Simulation summary

compound  symmetry  system  functional  remark  result
TiKS2  R3m  neutral Ti vacancy, supercell size: 28 atoms  LDA  -  electronic DOS in a window of about ±0.4 eV centered on the Fermi energy 0.416 states/eV per atom
Ir2Si  Fm-3m  (311) facet, 11.8 Å slab  HSEsol  doubtful: it includes the strain energy of another functional's geometry  surface energy 2.8 J/m^2